Computed values

We ran hybrid DFT (HSE06) on cubic Sr2MnSO6 in #225 (remark: not the ground state) and found that its largest local magnetic moment (spin contribution) is 4.387 μB.

We ran r²SCAN+SOC on rhombohedral KGdTe2 in #166 (+1.6% axial strain along [0001] at fixed cross-section) and found that its largest local magnetic moment (spin contribution) is 6.782 μB and its maximum absolute local orbital moment is 0.010 μB.

We ran DFT (PBEsol) on monoclinic Mg2Sc2MoWO8 in #12 (at 5 gigapascals) (remark: not the ground state) and found that its largest local magnetic moment (spin contribution) is 0.823 μB.

When Sr2CrNbO6 in C2/m is calculated with HSE12 (remark: not the ground state), the largest local magnetic moment (spin contribution) is 2.573 μB.

We ran hybrid DFT (HSE06) on cubic Fr2MoAgBr6 in #225 and found that its largest local magnetic moment (spin contribution) is 2.452 μB.

When trigonal CaMoAsO6 in #149 is calculated with hybrid DFT (HSE06), the largest local magnetic moment (spin contribution) is 0.605 μB.

When ReSeTe in P3m1 (on the lattice of CrSeTe) is calculated with HSE03, the largest local magnetic moment (spin contribution) is 1.868 μB.

When rhombohedral FeAuF6 in #148 is calculated with PBEsol+SOC, the largest local magnetic moment (spin contribution) is 3.732 μB and the maximum absolute local orbital moment is 0.349 μB.

We ran r²SCAN+SOC on rhombohedral NiWF6 in #148 and found that its largest local magnetic moment (spin contribution) is 1.687 μB and its maximum absolute local orbital moment is 0.242 μB.

We ran HSE06+D3(BJ) on trigonal VWSe3Te in #156 (same cell size and shape as NbWSe3Te) and found that its largest local magnetic moment (spin contribution) is 1.191 μB.

When Cs2MoF5 in P4/mmm (+1.5% biaxial strain in the (001) plane, other dimensions held) is calculated with DFT (LDA) (remark: not the ground state), the largest local magnetic moment (spin contribution) is 2.523 μB.

We ran hybrid DFT (HSE06) on rhombohedral Na2MnSnCl6 in #146 (same cell size and shape as Na2MnSnBr6) and found that its largest local magnetic moment (spin contribution) is 4.607 μB.

Experiment gives unstrained NiTiO3 (R-3) an ordered moment of 2.3 μB (for Ni, neutron diffraction). We ran DFT (LDA) on ilmenite NiTiO3 in R-3 (+4.5% uniaxial strain along [1-100]) (remark: not the ground state) and found that its largest local magnetic moment (spin contribution) is 1.498 μB.

We ran DFT (PBEsol) on vacancy-ordered double perovskite Cs2RuBr6 and found that its largest local magnetic moment (spin contribution) is 1.338 μB.

We ran PBEsol+SOC on monoclinic Sc2NbVO7 in #8 and found that its largest local magnetic moment (spin contribution) is 1.593 μB and its maximum absolute local orbital moment is 0.044 μB.

When Fe3O4 (Fd-3m) at ambient pressure is measured, the ordered moment is 3.82 μB (single crystal, for Fe, 298 K, A (tetrahedral) site, 1.2% Ti, room temperature uncertain). We ran DFT (PBEsol) on magnetite (Fe3O4) in Fd-3m (at 10 GPa) (remark: doubtful: the run may have ended in a false, metastable or unconverged electronic or spin state) and found that its largest local magnetic moment (spin contribution) is 3.081 μB.

In the lab, RbFeS2 (C2/c) shows an ordered moment of 1.83 μB (for Fe, moment slightly tilted from chain axis). When monoclinic RbFeS2 in #15 is calculated with r²SCAN0, the largest local magnetic moment (spin contribution) is 3.815 μB.

We ran hybrid DFT (HSE06) on M'-GdTaO4 (under +4.5% shear between [010] and [100]) and found that its largest local magnetic moment (spin contribution) is 6.939 μB, its strain energy Es is 5.792 meV per atom and its stress in shear is 3.240 GPa.

We ran PBEsol+SOC on trigonal AgCuF6 in #149 and found that its largest local magnetic moment (spin contribution) is 0.000 μB.

When Ba2FeTaO6 in Fm-3m is calculated with LAK (remark: not the ground state), the largest local magnetic moment (spin contribution) is 4.170 μB.

When CuNiO2 in C2/m (-1% biaxial strain in the (001) plane) is calculated with hybrid DFT (HSE06) (remark: doubtful), the largest local magnetic moment (spin contribution) is 1.656 μB.

We ran r²SCAN-L on orthorhombic CuSiO3 in #51 (remark: not the ground state) and found that its largest local magnetic moment (spin contribution) is 0.668 μB.

When tetragonal La2FeAlO6 in #87 (+3% (001) biaxial strain, out-of-plane dimension fixed) is calculated with HISS (remark: not the ground state), the largest local magnetic moment (spin contribution) is 4.216 μB, the strain energy Es is 26.59 meV per atom and the average in-plane stress (tensile positive) is 11.52 GPa.

We ran M08-HX on monoclinic Zn5NiO6 in #12 (under +4.5% shear between [100] and [010]) and found that its largest local magnetic moment (spin contribution) is 1.774 μB.

When cubic Ce3GaN in #221 is calculated with PBEsol+SOC, the largest local magnetic moment (spin contribution) is 0.483 μB and the maximum absolute local orbital moment is 0.246 μB.

When trigonal ZrVI6 in #162 (at 2 gigapascals) is calculated with DFT (LDA) (remark: not the ground state), the largest local magnetic moment (spin contribution) is 1.988 μB.

When rhombohedral Ce2TeH4 in #166 is calculated with hybrid DFT (HSE06), the largest local magnetic moment (spin contribution) is 0.925 μB.

We ran AM05 on rhombohedral KRuF6 in #148 (remark: doubtful: it relaxed to a cell whose proportions differ from the given one's by over 8%) and found that its largest local magnetic moment (spin contribution) is 1.962 μB.

We ran hybrid DFT (HSE06) on rhombohedral Ba2OsBiO6 in #148 (at 1.5 gigapascals) (remark: not the ground state) and found that its largest local magnetic moment (spin contribution) is 1.688 μB.

When trigonal Nb2Mo2Se5Te3 in #156 is calculated with N12-SX, the largest local magnetic moment (spin contribution) is 0.323 μB.

When VMoF6 in R-3 (+2.25% uniaxial strain along [11-20], other dimensions held) is calculated with DFT (r2SCAN), the largest local magnetic moment (spin contribution) is 1.920 μB, the strain energy Es is 1.218 meV per atom and the applied uniaxial stress (σ > 0 for tension) is 1.304 GPa.

When rhombohedral CaMnF6 in #166 is calculated with RS-DDH, the largest local magnetic moment (spin contribution) is 2.872 μB.